DFT results

HSEsol run on RuPdP (F-43m) finished: electronic DOS in a window of about ±0.2 eV centered on the Fermi energy = 0.305 states/eV per atom, mean Fermi velocity ⟨v_F⟩ = 9.163 10⁵ m/s
PBEsol run on (100)-oriented In₂AlN₂As surface (Imm2), film thickness 3.7 Å finished: IP = 5.40 eV
PBEsol run on YCuP (P-6m2) finished: frequency of the lowest Γ-point optical mode (negative values denote imaginary frequencies) = 146.9 cm^-1
PBEsol run on (10-10)-oriented delafossite YCuO₂ surface (R-3m), film thickness 4.1 Å finished: average nearest-neighbor distance ⟨d_NN⟩ = 1.847 Å, z_max − z_min of the slab's atomic positions = 2.821 Å, minimum atomic pair distance r_min = 1.716 Å
PET-OMat-S (machine-learned potential) run on (11-20)-oriented RbCrSe₂ surface (R-3m), film thickness 5.7 Å finished: γ_surf = 0.38 J/m2
LDA run on Hf₃TiBi₂P₂ (P3m1) finished: electronic DOS in a window of about ±0.2 eV centered on the Fermi energy = 0.305 states/eV per atom
HSE06 run on CdS (R3m), neutral sulfur monovacancy (site 3 of 4), supercell size: 32 atoms finished: average nearest-neighbor outward relaxation at the defect site = -0.218 Å, maximum host-atom displacement = 0.670 Å
r²SCAN run on Cd₃SbClI₂ (Pm), bromine substitutional on iodine (2-fold site), substituted fraction x = 1/8 finished: lattice constant b = 4.723 Å, c-axis lattice parameter = 7.741 Å, mean dopant-site bond length (CN = 2) = 2.644 Å, per-atom volume change ΔV/V_0 = -0.253 %
r²SCAN+SOC run on (111)-oriented SrTl₃ surface (Pm-3m), film thickness 8.4 Å finished: E_vac − E_F = 3.20 eV
r²SCAN run on (100)-oriented CsAsF₄ surface (C2), film thickness 15.2 Å finished: electron affinity χ = 1.86 eV
PBEsol+DMFT run on c-Zr3N4 (I-43d), Co substituting for Zr, 1 in 12 finished: largest long-lived d-shell local moment in the paramagnetic state = 0.623 μ_B, max. instantaneous d moment = 1.501 μ_B
PBEsol run on chalcopyrite AgAlS₂, nickel substitutional on silver, substituted fraction x = 1/8 finished: total spin moment m_s of the cell = 1 μ_B, largest local magnetic moment (spin contribution) = 0.747 μ_B